tetragonal AgCo₂Ta [No. 123] / DFT-LDA (remark: doubtful) / average DOS within approximately ±0.2 eV of the Fermi level: 0.145 states/eV per atom
tetragonal AgCu₂Ni [No. 123] / LDA (VWN) / average DOS within approximately ±0.2 eV of the Fermi level: 0.528 states/eV per atom